{"compound": "trigonal MgP2O6", "space_group": "P-31m, no. 162", "method": "HSE06", "volume [Å³/atom]": 8.6}
{"compound": "monoclinic Mg3BeSeTe3", "space_group": "Cm, no. 8", "method": "vdW-DF3-opt1", "volume [Å³/atom]": 28.6}
{"compound": "cubic Gd3MgO", "space_group": "Pm-3m, no. 221", "method": "r2SCAN", "remark": "not the ground state", "volume [Å³/atom]": 23.4}
{"compound": "1T-HfS2", "space_group": "P-3m1, no. 164", "system": "-0.75% biaxial strain in the (0001) plane", "method": "rev-vdW-DF2", "volume [Å³/atom]": 21.7}
{"compound": "tetragonal ZnCu2I4", "space_group": "I-42m, no. 121", "system": "+1% uniaxial strain along [100]", "method": "r2SCAN", "volume [Å³/atom]": 31.5}
{"compound": "tetragonal GaZnSc2", "space_group": "P4/mmm, no. 123", "method": "rev-vdW-DF2", "volume [Å³/atom]": 18.4}
{"compound": "LaBiAl2O6", "space_group": "Imm2", "system": "-3% uniaxial strain along [100]", "method": "SevenNet-0 (machine-learned potential)", "volume [Å³/atom]": 11.1}
{"compound": "tetragonal MoNb7", "space_group": "P4/mmm, no. 123", "method": "r2SCAN", "volume [Å³/atom]": 17.7}